{"compound": "PtSeS", "space_group": "P-3m1", "method": "vdW-DF-C09", "compression modulus [GPa]": 61}